Boltzmann transport at a constant relaxation time (r2SCAN's bands fitted to HSE06's, with spin-orbit coupling) gives CdCu2SiS4 (space group No. 7) a ratio of the best axis's peak power factor with electrons at 600 K to the worst axis's at that doping of 1.2, a ratio of the best axis's peak power factor with holes at 600 K to the worst axis's at that doping of 2.1 and a complexity factor with 10²¹ holes per cm³ at 600 K of 1.4.
DFT (r2SCAN) predicts that ZnAl2GeN4 (space group I-4) (temperature: 600, doping: 21) has a ratio of the best axis's peak power factor with electrons at 600 K to the worst axis's at that doping of 1.1, a complexity factor with 10²¹ holes per cm³ at 600 K of 7.0 and a ratio of the best axis's peak power factor with holes at 600 K to the worst axis's at that doping of 2.5.